| formula | symmetry | system | functional | remark | result | lab value |
|---|---|---|---|---|---|---|
| CH3SiNO | Pnma, No. 62 | - | r2SCAN+D4 | - | mean atomic volume 12 Å^3/atom | - |
| CdLa2MnO6 | R3 | R3 order with 71% unlike pairs | r2SCAN+rVV10 | - | largest local magnetic moment (spin contribution) 2.660 Bohr magnetons | - |
| tetragonal zinc phosphide | - | - | r2SCAN+rVV10 | - | computed VBM–CBM gap 0.7 eV | band gap 1.5 eV (tetragonal, direct) |
| Y2CuAgSe4 | C2/m | C2/m order with 0% unlike pairs | B3PW91 | doubtful: it includes the strain energy of another functional's geometry | energy relative to the Pm ordering 4.490 meV/atom | - |
| Ag2Cu7 | P-31m, No. 162 | - | r2SCAN+rVV10 | - | formation energy 0.1 eV atom⁻¹ | - |
| B4N5Sb | I-4, No. 82 | - | PBEsol | - | ρ 5.120 g/cm^3; average nearest-neighbor distance 1.642 angstrom; lattice parameter a 6.095 angstrom; lattice parameter c 4.103 angstrom; average of the 4 shortest interatomic distances from the Sb site 2.176 angstrom | - |
| vanadyl phosphate (VPO5) | P4/nmm, No. 129 | initialized in the P4/n phase | PBEsol | - | single-crystal elastic constant C33 17.32 GPa; single-crystal elastic constant C44 14.07 GPa; energy difference ΔE with respect to the P4/nmm phase 0.00 meV/atom; ν_VRH 0.234; longitudinal acoustic velocity (polycrystalline average) 5.455 km/s; transverse sound velocity vt of the polycrystalline aggregate 3.213 km/s | - |
| CdIn2O6Si | R3, No. 146 | +4.5% [0001] uniaxial strain, lateral dimensions fixed | r2SCAN | - | E_strained − E_unstrained 17.09 meV/atom; axial stress under uniaxial loading (tensile positive) 11.02 GPa | - |
| Al4CuNiRu2 | P4mm, No. 99 | - | HSE06 | - | mean atomic volume 13 Å^3/atom | - |
| Al4Co2Fe | I4mm, No. 107 | - | MACE-MPA-0 (machine-learned potential) | - | formation energy -0.3 eV atom⁻¹ | - |
| Ag2MnSe4Si | I-4, No. 82 | - | HSE06 | - | magnetic moment 0.0 Bohr magnetons per atom | - |
| sodium hydrogen selenide (NaHSe) | P2_1/m, No. 11 | - | LDA | - | Debye characteristic temperature from elastic data 244.2 K | - |
| NiO4V | P2/c, No. 13 | external pressure of 6 GPa | r2SCAN-L | - | magnetic moment 0.2 Bohr magnetons per atom | - |
| C4H12Si | Pnma, No. 62 | external pressure of 6 GPa | rVV10 | - | mean atomic volume 7 Å^3/atom | - |
| MgSnPAs | I212121 | - | TPSS | - | mean atomic volume 27 Å^3/atom | - |
| BiMgZr | P4/nmm, No. 129 | - | PET-OMat-S (machine-learned potential) | - | minimum optical phonon frequency ω_min at the Γ point (imaginary modes negative) 57.89 cm⁻¹ | - |
| MnRuTa4 | Pmmn, No. 59 | - | PET-OMat-S (machine-learned potential) | - | Voigt–Reuss–Hill shear modulus 86.83 GPa; VRH Young's modulus 231.0 GPa; ν_VRH 0.330; longitudinal acoustic velocity (polycrystalline average) 4.770 km/s; transverse sound velocity vt of the polycrystalline aggregate 2.403 km/s; Debye characteristic temperature from elastic data 317.1 K | - |
| AlNSeZn | R3m, No. 160 | - | r2SCAN | - | mean atomic volume 16 Å^3/atom | - |
| BaCo3Cu2 | P6/mmm | - | HSEsol | - | computed VBM–CBM gap 0.0 eV | - |
| Ag2BaCdF2Te2 | P4mm, No. 99 | - | PET-MAD-S 1.6 (machine-learned potential) | - | mean atomic volume 23 Å^3/atom | - |
| Ge2Ni3Si2Zr | Pm, No. 6 | - | HSE06 | - | computed VBM–CBM gap 0.0 eV | - |
| Hg4Mg2SeTe5 | Cm, No. 8 | - | HSE06 | - | computed smallest direct gap 0.731 eV | - |
| Ga3MnNi2 | P4/mmm, No. 123 | - | PBEsol+DMFT | not the ground state | maximum PM-phase persistent d-shell moment 2.880 Bohr magnetons; maximum equal-time d-shell moment 3.207 Bohr magnetons | - |
| FeIrSi2Y | I-4m2, No. 119 | biaxial ε∥ = +1%, (001) plane | PBEsol+DMFT | - | maximum PM-phase persistent d-shell moment 0.254 Bohr magnetons; maximum equal-time d-shell moment 1.696 Bohr magnetons; quasi-particle mass in units of the bare band mass 1.230 | - |
| LiNaS4V2 | P-3m1, No. 164 | using the NaLiTa2S4 cell parameters | PBEsol | doubtful: the gap is so narrow that the bands may be inverted | electron effective mass m* 0.88 m_e | - |
| RuW3Ni2Cu2Al8 | Fmmm | - | optB86b-vdW | - | D(E) averaged from about 0.4 eV below to about 0.4 eV above EF 0.504 states/eV per atom | - |
| AgAu2Ta3Zn6 | Cmmm, No. 65 | - | HSE06 | - | formation energy -0.1 eV atom⁻¹ | - |
| CsRb3Pt2Sb4 | Amm2 | - | HSEsol | - | computed VBM–CBM gap 1.2 eV | - |
| AlAs6BGa4 | P3m1, No. 156 | - | SCAN | - | computed smallest direct gap 0.224 eV | - |
| dhcp Al | P63/mmc | +1.5% biaxial strain in the (0001) plane | MS2 | - | D(E) averaged from about 0.2 eV below to about 0.2 eV above EF 0.391 states/eV per atom; mean magnitude of the group velocity on the Fermi surface 13.07 10⁵ m/s; E_strained − E_unstrained 3.586 meV/atom; average in-plane stress (tensile positive) 1.827 GPa | - |
| Ga2NY6 | Fm-3m, No. 225 | - | HSE06 | - | minimum optical phonon frequency ω_min at the Γ point (imaginary modes negative) 28.28 cm⁻¹ | - |
| BrILu | P2_1/m, No. 11 | - | TM | - | D(E) averaged from about 0.2 eV below to about 0.2 eV above EF 0.652 states/eV per atom | - |